Computed values

Task: estimate the LDA against the same mixture result for Ir3Si [I4/mcm] (compare: mixture).
Answer: formation energy with respect to competing phases (LDA) 2 meV/atom

Task: estimate the LDA against the same mixture result for Mo2MnB4 [No. 71] (compare: mixture).
Answer: formation energy with respect to competing phases (LDA) 135 meV/atom

Q: What does LDA against the same mixture give for TiNb5B6S6 [P31m] (compare: mixture)?
A: The formation energy with respect to competing phases (LDA) is 30 meV/atom.

Q: What does LDA against the same mixture give for CaBeO2 [I-42d] (compare: mixture)?
A: The formation energy with respect to competing phases (LDA) is 176 meV/atom.

Q: What does LDA against the same mixture give for CsBaInTe3 [No. 63] (compare: mixture)?
A: The formation energy with respect to competing phases (LDA) is 50 meV/atom.

Task: estimate the LDA against the same mixture result for Ti7N8 [No. 225] (compare: mixture).
Answer: formation energy with respect to competing phases (LDA) 13 meV/atom

Task: estimate the LDA against the same mixture result for Ba5Ta2O10 [No. 5] (compare: mixture).
Answer: formation energy with respect to competing phases (LDA) -11 meV/atom

Q: What does LDA against the same mixture give for Y8N7 [No. 225] (compare: mixture)?
A: The formation energy with respect to competing phases (LDA) is 2 meV/atom.

Q: What does LDA against the same mixture give for Ni2ZrSn [No. 225] (compare: mixture)?
A: The formation energy with respect to competing phases (LDA) is 57 meV/atom.

Q: What does LDA against the same mixture give for LuCCl [No. 12] (compare: mixture)?
A: The formation energy with respect to competing phases (LDA) is 92 meV/atom.

Task: estimate the LDA against the same mixture result for BaScCu8 [No. 160] (compare: mixture).
Answer: formation energy with respect to competing phases (LDA) 109 meV/atom

Task: estimate the LDA against the same mixture result for PbMo6S8 [No. 148] (compare: mixture).
Answer: formation energy with respect to competing phases (LDA) 16 meV/atom

Task: estimate the LDA against the same mixture result for Ba3PdO [Pnma] (compare: mixture).
Answer: formation energy with respect to competing phases (LDA) 17 meV/atom